First-principles data

Crystal; Space group; Functional; Remark; Heat of formation [eV/atom]
Ge4 Se1 Te3; #123; DFT (PBEsol); -; -0.1
Al2 As1 B2 P3; #156; PET-OMat-S (machine-learned potential); -; -0.2
HfZrTi2N4; Pmm2; SCAN; doubtful: it includes the strain energy of another functional's geometry; -1.8
Ga1 I5 K4; #79; DFT-LDA; doubtful: it includes the strain energy of another functional's geometry; -1.5
ZrSiC2; R3m; DFT (r2SCAN); -; -0.1
Pd1 Ta1 Zn2; #123; OFR2; -; -0.2
AgAlSn; F-43m; DFT (PBEsol); -; 0.0
Bi2 Cd1 Pb1; #122; DFT (r2SCAN); -; 0.1
Ge1 Si7 Zr4; #8; PET-MAD-S 1.6 (machine-learned potential); -; -0.6
Cu1 La1 O2; #194; DFT (PBEsol); -; -2.3
C1 N2 O3 Y6; #12; DFT (r2SCAN); -; -2.4
Ca1 Cu2 P2; #164; DFT (r2SCAN); -; -0.6